α-Al2O3 (R-3c), La on Al's site next to interstitial O, charge -1, spin 1/2, about C1 symmetry, nucleus: O with 2 Al at 1.85 Å, 1 O at 1.87 Å and 1 La at 2.44 Å, part of the defect and with the most spin / HSE (remark: this charge is never the stable one) / net p spin on the atom (in its PAW sphere) 0.445 electrons